Simulation summary

formula & space group & system & functional & remark & result \\
\hline
Pt$_{3}$Hf$_{2}$Si$_{4}$ & P$\bar{3}$m1 & - & WC & - & density of states N(E) averaged over approximately E$_{F}$ ± 0.2 eV 0.356 states/eV per atom \\
CoUAs$_{2}$ & P4/nmm & - & LDA+SOC & doubtful & density of states N(E) averaged over approximately E$_{F}$ ± 0.2 eV 1.597 states/eV per atom; highest spin magnetic moment among all atomic sites 0.778 μB; magnitude of the largest atomic orbital magnetic moment 1.201 μB \\
Bi$_{2}$AuAgSr$_{2}$ & P$\bar{4}$m2 & under uniaxial strain of +2% in the [100] direction & r2SCAN+D3(BJ) & - & density of states N(E) averaged over approximately E$_{F}$ ± 0.2 eV 0.058 states/eV per atom; E$_{strained}$ − E$_{unstrained}$ 1.784 meV/atom; uniaxial stress (tension positive) 0.963 GPa \\
AlSc$_{4}$SeS$_{2}$ & P2/m & - & DFT (LDA) & - & density of states N(E) averaged over approximately E$_{F}$ ± 0.2 eV 0.453 states/eV per atom \\
PtS$_{2}$F$_{2}$ & C2/m & - & rev-vdW-DF2 & - & density of states N(E) averaged over approximately E$_{F}$ ± 0.2 eV 0.489 states/eV per atom \\
RuSc$_{6}$Te$_{2}$ & P$\bar{6}$2m & - & MS-PBEl & doubtful: the cells may differ in a second way, such as a distortion that only some of them made, so their differences needn't come from the stated change & density of states N(E) averaged over approximately E$_{F}$ ± 0.2 eV 0.999 states/eV per atom \\
PtCu$_{5}$TaTi & Pmm2 & -1.2% (001) biaxial strain & MS-PBEl & - & density of states N(E) averaged over approximately E$_{F}$ ± 0.2 eV 0.654 states/eV per atom \\
Ti3MoRu3Co & P4mm & - & HSEsol & - & density of states N(E) averaged over approximately E$_{F}$ ± 0.2 eV 0.287 states/eV per atom; spin polarization around the Fermi energy 11.19 %; highest spin magnetic moment among all atomic sites 1.948 μB \\
Cu$_{3}$Co$_{4}$ & I4/mmm & under uniaxial strain of -2% in the [100] direction & DFT-HSE06 & doubtful: the cells may be in different spin or electronic states, so their differences needn't come from the stated change & density of states N(E) averaged over approximately E$_{F}$ ± 0.2 eV 0.257 states/eV per atom; spin polarization around the Fermi energy -27.80 %; highest spin magnetic moment among all atomic sites 2.053 μB \\
marcasite-type NiSe2 & Pnnm & - & r2SCAN+SOC & - & density of states N(E) averaged over approximately E$_{F}$ ± 0.2 eV 0.594 states/eV per atom \\
SnRu$_{2}$Y$_{3}$ & P4/mmm & - & DFT (LDA) & - & density of states N(E) averaged over approximately E$_{F}$ ± 0.2 eV 0.436 states/eV per atom \\
Sn$_{7}$Si$_{2}$C & R3m & - & DFT (LDA) & - & density of states N(E) averaged over approximately E$_{F}$ ± 0.2 eV 0.267 states/eV per atom \\
Ir7In & Fm-3m & on the lattice of Pt7In & TASK & doubtful & density of states N(E) averaged over approximately E$_{F}$ ± 0.2 eV 0.729 states/eV per atom \\
AlPdMg$_{2}$ & P4/mmm & under uniaxial strain of -3.6% in the [100] direction, other dimensions fixed & DFT-r2SCAN & - & density of states N(E) averaged over approximately E$_{F}$ ± 0.2 eV 0.309 states/eV per atom; average electron speed at the Fermi level 9.630 10⁵ m/s; E$_{strained}$ − E$_{unstrained}$ 6.819 meV/atom; uniaxial stress (tension positive) -3.624 GPa \\
CrNiCo4Al2 & R-3m & - & LDA+SOC & - & density of states N(E) averaged over approximately E$_{F}$ ± 0.2 eV 1.314 states/eV per atom; highest spin magnetic moment among all atomic sites 1.259 μB; magnitude of the largest atomic orbital magnetic moment 0.043 μB \\
Al$_{3}$Au$_{2}$IrHf$_{3}$ & P$\bar{6}$2m & 12 GPa & DFT-PBEsol & - & density of states N(E) averaged over approximately E$_{F}$ ± 0.2 eV 0.453 states/eV per atom \\